DFT results

Crystal	Space group	Functional	Formation energy [eV per atom]
Be₁₅Al₄O₂₁	P31m, trigonal	HSE06	-2.89
Fe₃IrO₆	Ia3̄, cubic	HSE06	-1.45
MgCoSb₆	Pn3̄, cubic	r2SCAN+rVV10	-0.02
Ge₂MoO₇	I2₁2₁2₁, orthorhombic	r2SCAN	-1.82
Ca₂Al₅F₁₉	C2/m, monoclinic	r2SCAN	-3.93
Fe₂CuAl₂	I4/mmm, tetragonal	r2SCAN	-0.22
CoMnTe2	P-4m2	r2SCAN+rVV10	-0.24
Fe₂Ru₃RhSn₂	Amm2, orthorhombic	r2SCAN	0.04
LaSnTaO₆	P2₁/c, monoclinic	r2SCAN+rVV10	-3.02
Sc6Ni12Cu6Ga14Ge	Pm-3	r2SCAN	-0.50
RhVS₄	P2/m, monoclinic	r2SCAN+rVV10	-0.79
AlTi₃S₆	P1̄, triclinic	r2SCAN	-1.48
Sn₃Se₅	C2/m, monoclinic	r2SCAN+rVV10	-0.43
GdIrSi	P2₁3, cubic	r2SCAN	-1.04
RbLiAg₂Cl₄	I222, orthorhombic	r2SCAN+rVV10	-1.42
Mo(N₃)₃	Pm3̄m, cubic	r2SCAN	0.47